## CuZn(OH)3Cl (P21/m, No. 11)
r²SCAN+U+rVV10 results
electric field gradient V_zz at Cu: -13.6 ×10²¹ V/m²
electric field gradient asymmetry η at the copper nucleus: 0.09
size of the Cu NMR quadrupolar coupling C_Q: 72.4 MHz
highest Cu NQR frequency: 36.3 MHz
electric field gradient V_zz at Zn: 5.24 ×10²¹ V/m²
electric field gradient asymmetry η at the zinc nucleus: 0.41

## Sr3CuAg3 (C2/m)
DFT (r2SCAN) results
average Bader volume per Sr atom: 22.4 Å³
average Bader volume per Cu atom: 24.6 Å³
average Bader volume per Ag atom: 36.0 Å³